* F6NiTh (Fm-3m, no. 225): r2SCAN+U shifted to the HSE06 gap E_onset (direct absorption, α = 10/μm) 7.06 eV, coefficient of direct absorption for 589 nm light 0.00 per μm, ideal solar conversion efficiency of a 0.5 micron thick PV cell without phonon-assisted absorption 0.0 %
* Ca6O8Sn (Fm-3m, no. 225): r2SCAN shifted to the HSE06 gap E_onset (direct absorption, α = 10/μm) 6.17 eV, coefficient of direct absorption for 589 nm light 0.00 per μm, ideal solar conversion efficiency of a 0.5 micron thick PV cell without phonon-assisted absorption 0.0 %
* Br3LiPu (P2_1/m, no. 11): r2SCAN+rVV10 shifted to the HSE06 gap E_onset (direct absorption, α = 10/μm) 1.20 eV, ideal solar conversion efficiency of a 0.5 micron thick PV cell without phonon-assisted absorption 33.0 %
* NbS4Tl3 (I-43m, no. 217): r2SCAN shifted to the HSE06 gap + spin-orbit coupling E_onset (direct absorption, α = 10/μm) 3.19 eV, coefficient of direct absorption for 589 nm light 0.00 per μm, ideal solar conversion efficiency of a 0.5 micron thick PV cell without phonon-assisted absorption 4.0 %
* C30H15IN9 (P1, no. 1): r2SCAN+rVV10 shifted to the HSE06 gap E_onset (direct absorption, α = 10/μm) 1.46 eV, ideal solar conversion efficiency of a 0.5 micron thick PV cell without phonon-assisted absorption 7.8 %
* Cs8Ga5H15 (Fd-3, no. 203): r2SCAN shifted to the HSE06 gap E_onset (direct absorption, α = 10/μm) 3.90 eV, coefficient of direct absorption for 589 nm light 0.00 per μm, ideal solar conversion efficiency of a 0.5 micron thick PV cell without phonon-assisted absorption 1.4 %
* Li4MgReO6 (C2): r2SCAN shifted to the HSE06 gap E_onset (direct absorption, α = 10/μm) 1.77 eV, ideal solar conversion efficiency of a 0.5 micron thick PV cell without phonon-assisted absorption 20.5 %
* K2TiF6 (Fm-3m): r2SCAN shifted to the HSE06 gap E_onset (direct absorption, α = 10/μm) 7.57 eV, coefficient of direct absorption for 589 nm light 0.00 per μm, ideal solar conversion efficiency of a 0.5 micron thick PV cell without phonon-assisted absorption 0.0 %
* F6IrNaTl2 (Fm-3m, no. 225): r2SCAN shifted to the HSE06 gap + spin-orbit coupling E_onset (direct absorption, α = 10/μm) 5.98 eV, coefficient of direct absorption for 589 nm light 0.00 per μm, ideal solar conversion efficiency of a 0.5 micron thick PV cell without phonon-assisted absorption 0.7 %
* Cu3F12Li4Sr (Im-3, no. 204): r2SCAN shifted to the HSE06 gap E_onset (direct absorption, α = 10/μm) 7.81 eV, coefficient of direct absorption for 589 nm light 0.00 per μm, ideal solar conversion efficiency of a 0.5 micron thick PV cell without phonon-assisted absorption 0.0 %
* β-cristobalite O2Si (Fd-3m, no. 227): r2SCAN shifted to the HSE06 gap E_onset (direct absorption, α = 10/μm) 9.55 eV, coefficient of direct absorption for 589 nm light 0.00 per μm, ideal solar conversion efficiency of a 0.5 micron thick PV cell without phonon-assisted absorption 0.0 %
* elpasolite-type AgCs2F6In: r2SCAN shifted to the HSE06 gap E_onset (direct absorption, α = 10/μm) 6.82 eV, coefficient of direct absorption for 589 nm light 0.00 per μm, ideal solar conversion efficiency of a 0.5 micron thick PV cell without phonon-assisted absorption 0.0 %
* Ga3Na3O12Te2 (Ia-3d, no. 230): r2SCAN shifted to the HSE06 gap E_onset (direct absorption, α = 10/μm) 5.07 eV, coefficient of direct absorption for 589 nm light 0.00 per μm, ideal solar conversion efficiency of a 0.5 micron thick PV cell without phonon-assisted absorption 0.0 %
* K3HTe (Pm-3m): r2SCAN+rVV10 shifted to the HSE06 gap E_onset (direct absorption, α = 10/μm) 4.19 eV, coefficient of direct absorption for 589 nm light 0.00 per μm, ideal solar conversion efficiency of a 0.5 micron thick PV cell without phonon-assisted absorption 0.0 %
* Ba2InO6Pa (Fm-3m, no. 225): r2SCAN shifted to the HSE06 gap E_onset (direct absorption, α = 10/μm) 6.35 eV, coefficient of direct absorption for 589 nm light 0.00 per μm, ideal solar conversion efficiency of a 0.5 micron thick PV cell without phonon-assisted absorption 0.0 %
* BiOS2Sb (P4/nmm, no. 129): r2SCAN+rVV10 shifted to the HSE06 gap E_onset (direct absorption, α = 10/μm) 0.72 eV, coefficient of direct absorption for 589 nm light 62 per μm, ideal solar conversion efficiency of a 0.5 micron thick PV cell without phonon-assisted absorption 13.9 %